{"compound": "Co8GaGe7", "space_group": "#146", "method": "r2SCAN", "theoretical density [g/cc]": 8.95, "ΔE vs. competing phases [meV per atom]": 59, "cohesion energy [eV per atom]": 4.29, "electronic density of states at the Fermi level N(E_F) [per eV per atom]": 0.33}
{"compound": "NbBe2", "space_group": "#227", "method": "r²SCAN+rVV10", "theoretical density [g/cc]": 5.31, "cohesion energy [eV per atom]": 5.06, "electronic density of states at the Fermi level N(E_F) [per eV per atom]": 0.467, "experimental value": "density 5.279 g/cm³ (X-ray density)"}
{"compound": "cubic BAs", "space_group": "F-43m", "method": "r²SCAN+rVV10", "theoretical density [g/cc]": 5.23, "ΔE vs. competing phases [meV per atom]": 7, "cohesion energy [eV per atom]": 4.80, "experimental value": "density 5.22 g/cm³"}
{"compound": "LaAuIn2", "space_group": "I4/mmm", "method": "r2SCAN", "theoretical density [g/cc]": 9.18, "ΔE vs. competing phases [meV per atom]": 59, "cohesion energy [eV per atom]": 3.70, "electronic density of states at the Fermi level N(E_F) [per eV per atom]": 0.48}
{"compound": "Ge2Te3", "space_group": "#166", "method": "rev-vdW-DF2", "theoretical density [g/cc]": 6.43, "ΔE vs. competing phases [meV per atom]": 49, "electronic density of states at the Fermi level N(E_F) [per eV per atom]": 0.60}
{"compound": "Pr5As4S", "space_group": "#87", "method": "r2SCAN", "theoretical density [g/cc]": 6.25, "ΔE vs. competing phases [meV per atom]": 0, "electronic density of states at the Fermi level N(E_F) [per eV per atom]": 0.20}
{"compound": "crichtonite-type BaMn3Ti18O38", "method": "r²SCAN+U", "theoretical density [g/cc]": 4.46, "ΔE vs. competing phases [meV per atom]": -1}
{"compound": "CaSn2O3", "space_group": "#62", "method": "r²SCAN+rVV10", "theoretical density [g/cc]": 5.03, "ΔE vs. competing phases [meV per atom]": 114, "cohesion energy [eV per atom]": 4.98}